## α-cristobalite SiO2(101) with a single-silanol density of 4.9 nm⁻², band of the antisymmetric Ru-C stretch of C bonded to O and Ru (one mode per cell) at the reacting site after the step O-H* + RuCpEt(CO)2 → O-Ru(C5H5)(CO)2* + C2H6, A_cell = 1.6 nm²
DFT (PBEsol) results
remark: such values missed their lab check in r2SCAN+rVV10; the product may have lower forms
ω_harm: 508 cm-1